Calculated properties

At the r²SCAN level, Ag3Al5 (space group P2/m, no. 10) shows an electron-phonon coupling strength λ of 0.392 and a conduction-electron mean free path at 300 K of 13.56 nm.

According to r²SCAN, TiV4W (space group F-43m, no. 216) (remark: doubtful) has an electron-phonon coupling strength λ of 1.756 and a conduction-electron mean free path at 300 K of 1.245 nm.

At the r²SCAN level, NbWSbP (space group Imm2, no. 44) (at the lattice parameters of NbWAsP) shows an electron-phonon coupling strength λ of 0.339 and a conduction-electron mean free path at 300 K of 8.817 nm.

According to r²SCAN, Ta2ZrN3 (space group Ima2, no. 46) (at the lattice parameters of Ta2NbN3) has an electron-phonon coupling strength λ of 0.306 and a conduction-electron mean free path at 300 K of 8.565 nm.